crystal & space group & case & theory & N(E) within ~0.2 eV of E_F [states/eV per atom] \\
\hline
TiPt4Al3 & P4/mmm & on the lattice of TiRh4Al3 & HSEsol & 0.360 \\